With RPBE, we obtain for intermetallic TiAl₂ [I4/mmm] a DOS at E_F of 0.517 states/eV per atom and a ⟨v_F⟩ of 5.134 10⁵ m/s.

Calculations on rock-salt VO [Fm-3m] with DFT-PBEsol yield a DOS at E_F of 1.131 states/eV per atom and a ⟨v_F⟩ of 4.562 10⁵ m/s.

Calculations on the cesium gold titanium fluoride Cs₂AuTiF₆ [Fm-3m] (pressurized to 3 GPa) with WC yield a DOS at E_F of 0.575 states/eV per atom.

With DFT-PBE, we obtain for ZnSnO3 [Cm] a DOS at E_F of 0.035 states/eV per atom.

Calculations on intermetallic TiTa [Cmmm] (-2.4% uniaxial deformation along [100]) with revPBE yield a DOS at E_F of 1.782 states/eV per atom, a ⟨v_F⟩ of 3.542 10⁵ m/s, a strain energy of 2.164 meV atom⁻¹ and a uniaxial stress (tension positive) of -1.657 GPa.

Calculations on NbMoS4 [P-6m2] (at 0.5 GPa) with r2SCAN+D3(BJ)-ATM yield a DOS at E_F of 0.428 states/eV per atom.

Calculations on intermetallic AgAl [Pmmn] (biaxially strained by -1.2% in the (010) plane) with DFT-PBE yield a DOS at E_F of 0.236 states/eV per atom and a direction-averaged in-plane stress σ_ip (positive for tension) of -1.580 GPa.

With DFT-PBEsol, we obtain for the strontium zirconium silicide SrZrSi₂ [Amm2] (biaxially strained by +1% in the (001) plane) a DOS at E_F of 0.536 states/eV per atom, a ⟨v_F⟩ of 3.855 10⁵ m/s, a strain energy of 2.139 meV atom⁻¹ and a direction-averaged in-plane stress σ_ip (positive for tension) of 1.546 GPa.

With PBE+D3+SOC, we obtain for anti-CdI2-type Ag₂O a DOS at E_F of 0.678 states/eV per atom and a ⟨v_F⟩ of 3.660 10⁵ m/s.

Calculations on Mn3Co3AsP2 [P-62m] with DFT-r2SCAN yield a DOS at E_F of 0.384 states/eV per atom, an electron spin polarization in an energy window around E_F of -38.92 % and a largest on-site spin moment of 3.334 Bohr magnetons.

With PBE+D3(BJ), we obtain for Bi2SbS3 [P-3m1] (remark: doubtful) a DOS at E_F of 0.524 states/eV per atom.

With DFT-PBE, we obtain for NbSiC₂ [P6₃mc] (pressurized to 4 GPa) a DOS at E_F of 0.442 states/eV per atom.

With DFT-PBE, we obtain for Ni6BSi2 [P-62m] a DOS at E_F of 0.471 states/eV per atom.

Calculations on SnPb3 [P3m1] (at 1.5 GPa) with DFT (LDA) (remark: doubtful) yield a DOS at E_F of 0.209 states/eV per atom.

With DFT-PBE, we obtain for tetragonal BaNi2As2 [I4/mmm] (-2% uniaxial strain along [001]) a DOS at E_F of 0.746 states/eV per atom, a strain energy of 0.937 meV atom⁻¹ and a uniaxial stress (tension positive) of -0.774 GPa.

Calculations on the hafnium niobium carbide Hf₃NbC₄ [Pm-3m] with DFT (LDA) (remark: doubtful) yield a DOS at E_F of 0.199 states/eV per atom.

With PW91, we obtain for Ti₆BSi₂ [P-62m] a DOS at E_F of 0.619 states/eV per atom.

With DFT (LDA), we obtain for Ni2AlAs [Pmn21] (remark: doubtful) a DOS at E_F of 0.302 states/eV per atom.

With PBE+D3(BJ), we obtain for the niobium platinum sulfide NbPtS₄ [P2/m] a DOS at E_F of 0.682 states/eV per atom.

Calculations on intermetallic Mg₆LaPt [Amm2] (pressurized to 1.5 GPa) with PW91 (remark: doubtful) yield a DOS at E_F of 0.649 states/eV per atom.

With DFT-PBEsol, we obtain for intermetallic Mo₂IrCu [Pmm2] (pressurized to 6 GPa) a DOS at E_F of 0.677 states/eV per atom and a ⟨v_F⟩ of 4.051 10⁵ m/s.

Calculations on the nickel iridium zinc silicide NiIrZnSi [F-43m] (pressurized to 6 GPa) with SCAN yield a DOS at E_F of 0.473 states/eV per atom and a ⟨v_F⟩ of 6.555 10⁵ m/s.

With DFT (LDA), we obtain for the magnesium cobalt oxide MgCoO₂ [R-3m] a DOS at E_F of 0.719 states/eV per atom, a ⟨v_F⟩ of 1.382 10⁵ m/s, an electron spin polarization in an energy window around E_F of -100 % and a largest on-site spin moment of 2.528 Bohr magnetons.

Calculations on the palladium nickel silicide PdNiSi₂ [Pmn2₁] with DFT (LDA) yield a DOS at E_F of 0.294 states/eV per atom.

Calculations on the zirconium lead sulfide ZrPbS [P4/nmm] (-4.5% (001) biaxial strain, out-of-plane dimension fixed) with DFT-PBEsol yield a DOS at E_F of 0.396 states/eV per atom, a strain energy of 78.59 meV atom⁻¹ and a direction-averaged in-plane stress σ_ip (positive for tension) of -14.83 GPa.

Calculations on the calcium titanium vanadium oxide Ca₂TiVO₆ [P4/mmm] (pressurized to 1.5 GPa) with DFT-r2SCAN (remark: doubtful) yield a DOS at E_F of 0.186 states/eV per atom and a largest on-site spin moment of 0.737 Bohr magnetons.

With DFT-PBEsol, we obtain for Mg₂BiSbN₄ [I-4m2] a DOS at E_F of 0.180 states/eV per atom.

With PBE+rVV10L+U, we obtain for rhombohedral V₂O₃ (pressurized to 15 GPa) a DOS at E_F of 0.164 states/eV per atom and an electron spin polarization in an energy window around E_F of 100 %.

Calculations on Mn3Pd3AsP2 [P-62m] with DFT-PBE yield a DOS at E_F of 0.501 states/eV per atom, an electron spin polarization in an energy window around E_F of 4.35 % and a largest on-site spin moment of 3.634 Bohr magnetons.

With DFT (LDA), we obtain for the lutetium manganese aluminum oxide Lu₂MnAlO₆ [P4/mmm] (remark: doubtful) a DOS at E_F of 0.208 states/eV per atom and a largest on-site spin moment of 1.867 Bohr magnetons.

With DFT-PBE, we obtain for AsNbSe₄ [Cmmm] a DOS at E_F of 0.264 states/eV per atom.

Calculations on CuAsH₄ [Cmmm] (pressurized to 4 GPa) with rev-vdW-DF2 yield a DOS at E_F of 0.185 states/eV per atom.